First-principles data

DFT (r2SCAN) gives Sn$_{2}$S (space group P6$_{3}$/mmc) a D(E) averaged from about 0.2 eV below to about 0.2 eV above E$_{F}$ of 0.378 states/eV per atom.
DFT (r2SCAN) gives Sc$_{4}$In$_{2}$C (space group I4/mmm) (using the Sc$_{4}$In$_{2}$O cell parameters) a calculated band-gap energy of 0.00 eV.
WC gives HgCd$_{5}$S$_{3}$Se$_{3}$ (space group P3m1) an average electron effective mass of 0.06 mₑ.
DFT-PBEsol predicts that V$_{3}$In (space group Pm$\bar{3}$n) has an E$_{form}$ of 0.13 eV/atom.